Task: estimate the DFT-PBEsol result for tetragonal Ta₇Mo in No. 139.
Answer: density of electronic states g(E) within roughly 0.2 eV on either side of the Fermi level 1.189 states/eV per atom, Hill-averaged shear modulus GH 65.87 GPa, isotropic Young's modulus in the Voigt–Reuss–Hill (VRH) scheme 179.3 GPa, elastic tensor component C11 308.3 GPa, elastic tensor component C12 172.1 GPa and elastic tensor component C13 166.9 GPa

Task: estimate the DFT-PBEsol result for a tetragonal PtPd₃Au₂(101) slab in No. 123 (13.6 Å film).
Answer: density of electronic states g(E) within roughly 0.2 eV on either side of the Fermi level 1.315 states/eV per atom

Q: What does DFT-HSE06 give for a (010) slab of Y₂GeAs (about 11 Å thick (on the ordered crystal's own axes), with Sc for the outermost Y)?
A: The density of electronic states g(E) within roughly 0.2 eV on either side of the Fermi level is 0.297 states/eV per atom.

Task: estimate the DFT (LDA) result for a tetragonal BaAu₂Sn₂(100) slab in No. 129 (9.5 Å film).
Answer: density of electronic states g(E) within roughly 0.2 eV on either side of the Fermi level 0.556 states/eV per atom